{"compound": "monoclinic hafnium(IV) oxide", "space_group": "P2₁/c", "system": "defect pair of La at the Hf position and Cu at an interstitial site, charge +1, spin 1/2, about C1 symmetry, nucleus: O with 1 Cu at 1.91 Å, 2 Hf at 2.14 to 2.15 Å and 1 La at 2.42 Å, 1.91 Å from the atom with the most spin", "method": "HSE06", "principal ¹⁷O hyperfine value (smallest in size) [MHz]": -13.3, "principal ¹⁷O hyperfine value (middle in size) [MHz]": -13.4, "principal ¹⁷O hyperfine value (largest in size) [MHz]": -62.7, "core-polarization part of the isotropic ¹⁷O hyperfine coupling [MHz]": 13.1}